r2SCAN meta-GGA gives orthorhombic Sc6Ru5Sn [#71] a K_0 of 139 GPa.
r2SCAN+rVV10 shifted to the HSE06 gap predicts that monoclinic Tl3Mn2PaTe6 [#12] has a static index of refraction (electronic only) of 3.39, an optical dielectric constant of 11.5, an index of refraction at 589 nm of 3.44, a birefringence in the long-wavelength limit of 0.129, a Δn at 589 nm of 0.626 and a lowest photon energy with direct absorption coefficient α_dir ≥ 1 μm⁻¹ of 1.62 eV.
r2SCAN+U gives orthorhombic LiCuSbO4 [#74] a magnitude of m_s(Cu) with SOC of 0.70 Bohr magnetons and a net spin moment μ_S from a spin-orbit calculation of 1.00 μB per formula unit.
r2SCAN meta-GGA predicts that tetragonal Zr3Pd12Ag [#123] has an absorptive part of the interband relative permittivity at 3 eV of 17 and an absorptive part of the interband relative permittivity at 5 eV of 7.9.
r2SCAN+rVV10 predicts that orthorhombic Cs3Pb2I3Cl4 [#71] has a calculated direct band gap with SOC of 1.45 eV.
r2SCAN meta-GGA gives Hf2FeAu [P4/mmm] a nearest-neighbour Hf–Fe distance of 2.75 Å and a nearest-neighbour Hf–Au distance of 2.95 Å.
r2SCAN meta-GGA predicts that trigonal Hf3PtCu2 [#164] has an elastic stiffness constant C11 of 220 GPa, an elastic stiffness constant C12 of 135 GPa, an elastic stiffness constant C13 of 109 GPa, an elastic stiffness constant C33 of 197 GPa, an elastic stiffness constant C44 of 27.7 GPa and an elastic stiffness constant C14 of 16.8 GPa.
r2SCAN meta-GGA gives monoclinic YWN3 [#15] an average Bader volume per Y atom of 13.5 Å³, an average Bader volume per W atom of 12.2 Å³ and an average Bader volume per N atom of 16.7 Å³.
r2SCAN+rVV10 gives monoclinic PdVSe4 [#12] a 4d-projected local density of states at the Fermi level per eV per palladium atom of 0.12, a 3d-projected local density of states at the Fermi level per eV per vanadium atom of 0.79 and a 4p-projected local density of states at the Fermi level per eV per selenium atom of 0.29.
r2SCAN shifted to the HSE06 gap + spin-orbit coupling predicts that monoclinic Ba2PbWO6 [#12] has a static index of refraction (electronic only) of 2.29, an optical dielectric constant of 5.23, an index of refraction at 589 nm of 2.42, a birefringence in the long-wavelength limit of 0.026, a Δn at 589 nm of 0.025 and a lowest photon energy with direct absorption coefficient α_dir ≥ 1 μm⁻¹ of 2.78 eV.
r2SCAN meta-GGA predicts that monoclinic BaCuInP2 [#12] has an electron effective mass of 0.31 m_0.
r2SCAN meta-GGA predicts that monoclinic Ba6NiIn2 [#14] has a calculated energy band gap of 0.00 eV.
r2SCAN meta-GGA predicts that orthorhombic Cu2SiS3 [#36] has an elastic stiffness constant C44 of 32.4 GPa, an elastic stiffness constant C55 of 34.5 GPa and an elastic stiffness constant C66 of 37.6 GPa.
r2SCAN+rVV10 shifted to the HSE06 gap predicts that monoclinic CsLaTiS4 [#11] has a static index of refraction (electronic only) of 2.24, an optical dielectric constant of 5.02, an index of refraction at 589 nm of 2.38, a birefringence in the long-wavelength limit of 0.110, a Δn at 589 nm of 0.144 and an Abbe number of 12.
r2SCAN meta-GGA gives orthorhombic Ca2Pd4Al3 [#64] a ΔE_f of -0.84 eV atom⁻¹.
r2SCAN meta-GGA gives tetragonal Hf6ZnGa [#123] a 5d orbital population per Hf atom (occupied states) of 3.2, an occupied Hf 5d band center relative to the Fermi level of -1.67 eV, a 3d orbital population per Zn atom (occupied states) of 9.9, an occupied Zn 3d band center relative to the Fermi level of -6.98 eV, a 4s orbital population per Ga atom (occupied states) of 1.1 and an occupied Ga 4s band center relative to the Fermi level of -7.03 eV.
r2SCAN meta-GGA gives tetragonal GdIn [#123] a Gd-site V_zz of 1.05 ×10²¹ V/m², a η of the EFG at Gd of 0.00, a modulus of the gadolinium nuclear quadrupole coupling e²Qq/h of 32.1 MHz, a maximum gadolinium nuclear quadrupole resonance (NQR) frequency of 16.1 MHz, an In-site V_zz of -14.9 ×10²¹ V/m² and a η of the EFG at In of 0.00.
r2SCAN meta-GGA gives orthorhombic LaCu2Zn [#62] a 3d orbital population per Zn atom (occupied states) of 9.9 and an occupied Zn 3d band center relative to the Fermi level of -7.36 eV.
r2SCAN+U gives triclinic Dy5V2O12 [#2] a net magnetisation without the 4f contribution of 0.00 μB per formula unit.
r2SCAN+rVV10 predicts that monoclinic KCdI2Br [#11] has a 3p orbital population per K atom (occupied states) of 6.0, a band center ε_3p − E_VBM of occupied K states of -12.50 eV, a 4d orbital population per Cd atom (occupied states) of 10, a band center ε_4d − E_VBM of occupied Cd states of -7.54 eV, a 5p orbital population per I atom (occupied states) of 5.6 and a band center ε_5p − E_VBM of occupied I states of -1.20 eV.
r2SCAN meta-GGA predicts that tetragonal Nb6VPd [#139] has an average Bader volume per Nb atom of 17.2 Å³, an average Bader volume per V atom of 13.9 Å³ and an average Bader volume per Pd atom of 20.4 Å³.
r2SCAN+rVV10 gives tetragonal RbKPbBr4 [#107] a m_e* (∥ ab) of 0.23 m_0 and an electron effective mass along the c axis of 8.5 m_0.
r2SCAN meta-GGA gives tetragonal Y4HfN5 [#79] an average Bader volume per Y atom of 12.8 Å³, an average Bader volume per Hf atom of 11.7 Å³ and an average Bader volume per N atom of 15.2 Å³.
r2SCAN meta-GGA predicts that monoclinic FePd3Pt4 [#12] has a plasma frequency of 5.88 eV, a √⟨v_F²⟩ of 4.89 ×10⁵ m/s, a ρ·λ of 8.25 ×10⁻¹⁶ Ω m², an ω_p,min of 3.93 eV, a maximum plasma energy ħω_p of 7.06 eV and a best-axis ρλ of 5.78 ×10⁻¹⁶ Ω m².